ZrPt3Al2 [P63/mmc] | DFT (r2SCAN) | R at λ = 450 nm 38 % | R at λ = 550 nm 41 % | R at λ = 633 nm 41 % | R at λ = 650 nm 40 %
hexagonal Hf2Si [P-62m, #189] | DFT (r2SCAN) | N_5d(EF) of Hf in states/(eV·Hf atom) 0.44 | N_3p(EF) of Si in states/(eV·Si atom) 0.079
hexagonal Pa2ZnAl3 [P6_3/mmc, #194] | DFT (r2SCAN) | magnetic moment per atom 0.20 μB/atom
triclinic AgNi(O2)2 [P-1, #2] | hybrid DFT (HSE06) | calculated bandgap energy 0.00 eV
monoclinic AgCuRe2O8 [C2/m, #12] | r2SCAN+rVV10 | average Ag Bader charge 0.72 e | average Cu Bader charge 1.07 e | average Re Bader charge 2.87 e | average O Bader charge -0.94 e
Ba2YbInSe5 [Cmc21] | r2SCAN+rVV10 | minimum indium–selenium bond distance d_min 2.52 Å | minimum ytterbium–selenium bond distance d_min 2.76 Å | minimum barium–selenium bond distance d_min 3.25 Å
orthorhombic Sc7Hf [Immm, #71] | DFT (r2SCAN) | density of states at the Fermi level 1.11 per eV per atom
Sr2AuIn6 [P-3m1] | DFT (r2SCAN) | shear modulus μ 15.6 GPa | E-modulus 42.1 GPa | Poisson coefficient 0.35 | mass per unit volume 7.26 g cm⁻³ | incompressibility K 46.4 GPa | universal anisotropy factor AU 0.22